DFT results

DFT-r2SCAN gives an O atom (bonded to 3 Ga; 3.64 Å from the defect) at an O vacancy (charge +2; the missing O was bonded to 2 Ga and 2 Zn; nearest metals Ga at 2.1 Å, Ga at 2.3 Å, Zn at 2.4 Å, Zn at 2.7 Å and Ga at 3.6 Å) in amorphous gallium zinc oxide with an atomic Ga:Zn ratio of 2:1 (remark: such values missed their lab check; a learned potential made the glass) a quadrupole coupling C_Q of ¹⁷O of 6.65 MHz and a field-gradient asymmetry η of 0.23.
LAK on r2SCAN geometries gives an O atom (bonded to 1 Ga and 2 Zn; 3.37 Å from the defect) at an O vacancy holding two H (charge +2; as one H on metal and a hydroxyl; the missing O was bonded to 2 Ga and 1 Zn; nearest metals Ga at 1.7 Å, Zn at 2.0 Å, Ga at 2.9 Å, Zn at 3.0 Å and Ga at 3.3 Å) in amorphous gallium zinc oxide with an atomic Ga:Zn ratio of 1:5 (remark: such values missed their lab check; a learned potential made the glass) a quadrupole coupling C_Q of ¹⁷O of -4.39 MHz.
HSE06 on r2SCAN geometries predicts that an O atom (bonded to 1 In, 1 Ga and 2 Zn; 2.49 Å from the defect) at interstitial H (charge -1; as H on metal; nearest metals Ga at 1.7 Å, Zn at 1.8 Å, Zn at 2.3 Å, Ga at 2.4 Å and Ga at 3.5 Å) in amorphous In-Ga-Zn-O (In:Ga:Zn = 1:1:2) (remark: such values missed their lab check; a learned potential made the glass; usually not the lowest form at this charge; the sign means little, as η is near 1) has a quadrupole coupling C_Q of ¹⁷O of 2.21 MHz.
LAK on r2SCAN geometries gives an O atom (bonded to 4 Zn; 3.17 Å from the defect) at interstitial H (charge +1; as a hydroxyl; nearest metals Zn at 2.4 Å, Zn at 2.4 Å, Zn at 2.5 Å, Zn at 2.8 Å and Zn at 2.8 Å) in amorphous indium zinc oxide with an atomic In:Zn ratio of 1:5 (remark: such values missed their lab check; a learned potential made the glass) a quadrupole coupling C_Q of ¹⁷O of 3.67 MHz.